* the gas-phase reaction CH3CH2SH + Si(NH2)4 → NH3 + Si(NH2)3(SCH2CH3), second reactant: a molecular model of an amino group; surface modeled: silicon nitride: PBE0-D3(BJ)//ωB97X-D3(BJ) (remark: not checked against measurements) 298 K reaction enthalpy 1.7 kJ/mol
* gas-phase reaction BH2(OiPr) → BH2(OH) + propene: PBE0-D3(BJ) (remark: not checked against measurements) ΔH_298K for the reaction 77.3 kJ/mol, molar reaction entropy Δ_rS_m at 298 K and 1 bar 170 J/(mol K)
* gas-phase reaction cyclo[C(CH2CH3)(SiH3)CHCHCHCH] → cyclo[C(CHCH3)CHCHCHCH] + SiH4: r2SCAN+rVV10//PBE0-D3(BJ) (remark: not checked against measurements) ΔH_298K of reaction 97.7 kJ/mol
* reaction BCl3(g) + Si2Cl6(g) → BCl2SiCl3(g) + SiCl4(g): PW6B95-D3(BJ)//ωB97X-D3(BJ) (remark: not checked against measurements) 298 K reaction enthalpy 1.2 kJ/mol
* gas-phase ligand exchange between SiH3N(CH3)2 and Al(C2H5)3 to give SiH2(CH2CH3)(N(CH3)2) and AlH(C2H5)2: CCSD(T)//ωB97X-D3(BJ) (remark: not checked against measurements) 298 K reaction enthalpy -10.2 kJ/mol
* gas-phase reaction Cu(P(CH3)3)(acac) → Cu(P(CH3)3) + acac, acac: acetylacetonate: RPBE//PBE0-D3(BJ) (remark: not checked against measurements) ΔH_298K of reaction 358.6 kJ/mol
* gas-phase reaction Zn(C2H5)Br → ZnHBr + C2H4: optB88-vdW//PBE0-D3(BJ) (remark: not checked against measurements) ΔH_298K of reaction 100.9 kJ/mol
* gas-phase reaction CrO2Cl2 + HF → CrO2FCl + HCl: CCSD(T)//PBE0-D3(BJ) (remark: not checked against measurements; the program warned about an electronic state) ΔH_298K for the reaction 14.0 kJ/mol
* gas-phase reaction CHCCHCCCHCHO → CHCCHCCCHCO + H: RPBE//PBE0-D3(BJ) (remark: not checked against measurements) ΔH_298K of reaction 288.3 kJ/mol
* the gas-phase reaction InH2(OH) → InH + H2O: PBE0-D3(BJ) (remark: not checked against measurements) ΔH_298K for the reaction 38.2 kJ/mol, molar reaction entropy Δ_rS_m at 298 K and 1 bar 120 J/(mol K)
* gas-phase reaction SnH3(NEt2) → SnH4 + EtN=CHMe: PBE0-D3(BJ) (remark: not checked against measurements) ΔH_298K for the reaction 63.1 kJ/mol, molar reaction entropy Δ_rS_m at 298 K and 1 bar 150 J/(mol K)
* gas-phase reaction Al(N(CH3)2)2Cp → Al(N(CH3)2)(CH3N)Cp + CH3: ωB97M-V//PBE0-D3(BJ) (remark: not checked against measurements) ΔH_298K of reaction 347.4 kJ/mol
* gas-phase reaction SiCl3I → SiCl3 + I: PBE0-D3(BJ) ΔH_298K of reaction 292.5 kJ/mol, ΔrS at 298 K, 1 bar 138 J/(mol K)
* gas-phase reaction NiHF → Ni + HF: ωB97M(2)//PBE0-D3(BJ) (remark: not checked against measurements; a ground state's spin is unsure) ΔH_298K for the reaction 135.7 kJ/mol
* gas-phase reaction RhCp(cod) + NH3 → Rh(NH2)(cod) + CpH, cod: 1,5-cyclooctadiene: CCSD(T)//PBE0-D3(BJ) (remark: not checked against measurements) ΔH_298K for the reaction 219.8 kJ/mol
* gas-phase reaction HfCl4 → HfCl3 + Cl: CCSD(T)//PBE0-D3(BJ) (remark: not checked against measurements) ΔH_298K of reaction 501.2 kJ/mol
* gas-phase reaction AlMe2(OiPr) → AlMe2(OH) + propene: ωB97M(2)//PBE0-D3(BJ) (remark: not checked against measurements) ΔH_298K for the reaction 59.0 kJ/mol
* abstraction reaction SiHCl3 + Cl → SiCl3 + HCl in the gas phase: ωB97M-V//ωB97X-D3(BJ) 298 K reaction enthalpy -42.9 kJ/mol, Gibbs free energy of reaction at 100 °C and 1 bar -53.1 kJ/mol, Gibbs free energy of reaction at 200 °C and 1 bar -55.8 kJ/mol, Gibbs free energy of reaction at 300 °C and 1 bar -58.5 kJ/mol, Gibbs free energy of reaction at 400 °C and 1 bar -61.0 kJ/mol
* gas-phase reaction InCl3 + NH3 → InCl2(NH2) + HCl: PBE0-D3(BJ) (remark: not checked against measurements) ΔH_298K for the reaction 89.0 kJ/mol, molar reaction entropy Δ_rS_m at 298 K and 1 bar 12 J/(mol K)
* vapor-phase conversion of NbBr5 and CH3 into NbBr4 and CH3Br by an abstraction mechanism: CCSD(T)//ωB97X-D3(BJ) (remark: the same calculation in ωB97M-V missed its lab check on transition metals' reaction enthalpies) 298 K reaction enthalpy -83.0 kJ/mol
* ligand redistribution PtF6(g) + Si2H6(g) → PtHF5(g) + SiH3SiH2F(g): PW6B95-D3(BJ)//ωB97X-D3(BJ) (remark: not checked against measurements; a species has a lower, rearranged form; strong spin-orbit coupling is left out) 298 K reaction enthalpy -217.5 kJ/mol
* gas-phase reaction TiCl4 → TiCl3 + Cl: PBE0-D3(BJ) ΔH_298K of reaction 369.1 kJ/mol, ΔrS at 298 K, 1 bar 148 J/(mol K)
* gas-phase reaction Ge(OEt)4 + H2S → Ge(OEt)3(SH) + EtOH: ωB97M-V//PBE0-D3(BJ) (remark: not checked against measurements) ΔH_298K for the reaction -0.5 kJ/mol, reaction free energy at 298 K and 1 bar -12 kJ/mol, reaction free energy at 500 K and 1 bar -21 kJ/mol, reaction free energy at 700 K and 1 bar -31 kJ/mol
* gas-phase reaction WOCl4 → WOCl3 + Cl: r2SCAN-D4//PBE0-D3(BJ) ΔH_298K of reaction 306.3 kJ/mol